{"formula": "regular In-O bond near the a-SiO2/a-InGaZnO4 interface", "case": "1.8 Å into the amorphous InGaZnO4 from interface 1, total charge 0, reaction: among the atoms of In-O + HF, a step that breaks In-O, In-O, Zn-O, Zn-F, Zn-O and O-H and forms In-O, In-F, Zn-O, Zn-O and O-H", "xc": "HISS + transition-state theory with a kT/h prefactor", "remark": "one path at one site in one model; a more direct path may be much lower; may include a change elsewhere in the stack; not checked against measurements", "log10 of the zero-point-corrected forward rate per second (at 125 °C)": 0.3, "log10 of the zero-point-corrected forward rate per second (at 400 °C)": 5.7, "log10 of the zero-point-corrected reverse rate per second (at 125 °C)": -2.1, "log10 of the zero-point-corrected reverse rate per second (at 400 °C)": 4.3}
{"formula": "a Si dangling bond (backed by three O) near the interface of SiO2 on the polar faces of 4H-SiC", "case": "4.6 Å into the amorphous SiO2 from interface 1, the Si face, (0001), of 4H-SiC against SiO2, total charge 0, reaction: Si• + HCl → Si-Cl + H", "xc": "HSE06 + transition-state theory with a kT/h prefactor", "remark": "one path at one site in one model; a higher saddle may be missing; not checked against measurements", "log10 of the zero-point-corrected forward rate per second (at 125 °C)": 8.7, "log10 of the zero-point-corrected forward rate per second (at 400 °C)": 10.7, "log10 of the zero-point-corrected reverse rate per second (at 125 °C)": 4.6, "log10 of the zero-point-corrected reverse rate per second (at 400 °C)": 8.2}
{"formula": "an O vacancy near the interface of SiO2 on Si(001) (model 2)", "case": "1.4 Å into the Si from interface 1, total charge 0, reaction: Si-Si + H2 → Si-H + H-Si", "xc": "r2SCAN + transition-state theory with a kT/h prefactor", "remark": "one path at one site in one model; may include a change elsewhere in the stack; the reactants have a lower arrangement; not checked against measurements", "log10 of the zero-point-corrected forward rate per second (at 125 °C)": -13.0, "log10 of the zero-point-corrected forward rate per second (at 400 °C)": -2.2}
{"formula": "ordinary Si-Si bond close to the interface of SiO2 with Si0.75Ge0.25(001) coherently strained to Si", "case": "1.6 Å into the Si0.75Ge0.25 from interface 1, total charge +1, reaction: Si-H-Si → Si-Si + H on a nearby anion", "xc": "HISS + transition-state theory with a kT/h prefactor", "remark": "one path at one site in one model; not checked against measurements", "log10 of the zero-point-corrected forward rate per second (at 125 °C)": -7.9, "log10 of the zero-point-corrected forward rate per second (at 400 °C)": 0.8}
{"formula": "O vacancy near the interface of HfO2/SiO2 on Si(001)", "case": "4.5 Å into the amorphous HfO2 from interface 2, the first interface of SiO2 with HfO2, total charge +1, reaction: H in the O vacancy → the vacancy + H on a nearby anion", "xc": "HSE06 + transition-state theory with a kT/h prefactor", "remark": "one path at one site in one model; not checked against measurements", "log10 of the zero-point-corrected forward rate per second (at 125 °C)": -11.0, "log10 of the zero-point-corrected forward rate per second (at 400 °C)": -1.0, "log10 of the zero-point-corrected reverse rate per second (at 125 °C)": 7.4, "log10 of the zero-point-corrected reverse rate per second (at 400 °C)": 9.9}
{"formula": "near-interfacial V_O in an amorphous Al2O3/InGaZn4O7 bilayer, both layers amorphous", "case": "0.2 Å into the amorphous Al2O3 from interface 1, total charge +1, reaction: H in the O vacancy → the vacancy + H on a nearby anion", "xc": "HSE06 + transition-state theory with a kT/h prefactor", "remark": "one path at one site in one model; may include a change elsewhere in the stack; not checked against measurements", "log10 of the zero-point-corrected forward rate per second (at 125 °C)": -2.6, "log10 of the zero-point-corrected forward rate per second (at 400 °C)": 4.0, "log10 of the zero-point-corrected reverse rate per second (at 125 °C)": -1.1, "log10 of the zero-point-corrected reverse rate per second (at 400 °C)": 4.9}
{"formula": "near-interface Si dangling bond with three Si back-bonds at Al2O3/Si(001)", "case": "0.5 Å into the Si from interface 2, the lower (001) face of Si against Al2O3, total charge 0, reaction: Si-H → bare Si + H in a nearby bond", "xc": "HSE06 + transition-state theory with a kT/h prefactor", "remark": "one path at one site in one model; this method missed its lab check", "log10 of the zero-point-corrected forward rate per second (at 125 °C)": -17.2, "log10 of the zero-point-corrected forward rate per second (at 400 °C)": -4.7, "log10 of the zero-point-corrected reverse rate per second (at 125 °C)": 4.3, "log10 of the zero-point-corrected reverse rate per second (at 400 °C)": 8.1}
{"formula": "regular Hf-O bond near the a-HfO2/a-InGa3Zn2O8 interface", "case": "1.7 Å into the amorphous HfO2 from interface 1, total charge 0, reaction: Hf-O + H2 → Hf-H + H-O", "xc": "HISS + transition-state theory with a kT/h prefactor", "remark": "one path at one site in one model; not checked against measurements", "log10 of the zero-point-corrected forward rate per second (at 125 °C)": -4.3, "log10 of the zero-point-corrected forward rate per second (at 400 °C)": 3.0, "log10 of the zero-point-corrected reverse rate per second (at 125 °C)": 5.0, "log10 of the zero-point-corrected reverse rate per second (at 400 °C)": 8.5}